DFT results

| formula | symmetry | case | lab value | functional | result |
|---|---|---|---|---|---|
| VTaSc2O8 | I-4 | under biaxial strain of +3% in the (001) plane, other dimensions fixed | - | r²SCAN+rVV10 | hole effective mass (harmonic mean over directions) 2.257 mₑ; ΔE vs. the undeformed cell 26.40 meV/atom; mean in-plane stress σ_∥ (positive = tensile) 12.17 GPa |
| Mo2VZr | P2/m | - | - | PBEsol | crystal density 8.689 g/cm³; mean distance to the closest neighbouring atom 2.661 Å; length of lattice vector a 2.829 Å; b 4.316 Å; c lattice constant 5.289 Å; conventional unit cell angle β 98.67 degrees |
| Ge2Y2Te5 | P-3m1 | in the Ge2Sb2Te5 lattice | - | LDA | computed electronic band gap 0.79 eV |
| Sn2ZnNi | P-3m1 | P = 7.5 GPa | - | PBE | density of states N(E) averaged over approximately E_F ± 0.2 eV 0.348 states/eV per atom; ⟨v_F⟩ 9.498 10⁵ m/s |
| graphite (C) | P6_3/mmc | (0001) plane strained biaxially by +2% | - | LDA | ΔE vs. the undeformed cell 26.66 meV/atom; mean in-plane stress σ_∥ (positive = tensile) 23.46 GPa |
| HfS3 | - | 2D slab, biaxial strain ε_∥ = +2.4% | - | PBEsol | ionization potential 6.00 eV |
| 2H-WS2 | P63/mmc | at 1 GPa | WS2 (hexagonal, P63/mmc) at ambient pressure: density = 7.6 g/cm³ (298 K); WS2 (molybdenite, P63/mmc) at ambient pressure: a = 3.145, c = 12.25 Å | rev-vdW-DF2 | length of lattice vector a 3.162 Å; c lattice constant 12.21 Å; crystal density 7.791 g/cm³; mean distance to the closest neighbouring atom 2.413 Å; shortest W nearest-neighbor distance 2.413 Å |
| MgCd2ZnSe4 | P3m1 | - | - | SevenNet-0+D3(BJ) (machine-learned potential) | Voigt–Reuss–Hill shear modulus 12.66 GPa; polycrystalline Young's modulus (Hill) 35.03 GPa; C11 65.81 GPa; C12 44.19 GPa; C13 36.30 GPa; C33 85.37 GPa |
| GaNaK2P2 | Ibam | under uniaxial strain of +3% in the [010] direction, other dimensions fixed | - | PBE | computed lowest direct band-gap energy E_dir 1.157 eV |
| ordered Mg0.5Zn0.5O | R-3m | -2% [0001] uniaxial strain | - | PBEsol | total (electronic + ionic) dielectric constant 15.4 |
| RuCo2Mn3Ge6 | Cmmm | - | - | PBEsol | crystal density 7.842 g/cm³; mean distance to the closest neighbouring atom 2.441 Å; length of lattice vector a 4.974 Å; b 8.876 Å; c lattice constant 7.861 Å; average nearest-neighbor distance at the 10-coordinate Ru site 2.505 Å |
| HgBr | I4/mmm | +1.6% [100] uniaxial strain | - | HSE06@PBE | computed electronic band gap 2.69 eV |